Simulation summary

With rev-vdW-DF2, we obtain for the band of the antisymmetric Si-C stretch of CH3 bonded to Si (mixed with the rock of CH3 bonded to Si; 2 modes per cell) at the reacting site after the step O-H* + SiMe3(NMe2) → O-SiMe3* + HNMe2 on amorphous Al<sub>2</sub>O<sub>3</sub> with 7.2 OH/nm² (slab model with a cell area of 1.1 nm²) (remark: such values missed their lab check in r2SCAN+rVV10; one small patch, and a learned potential made the glass; the product may have lower forms) a harmonic wavenumber (intensity-weighted mean) of 662 cm-1.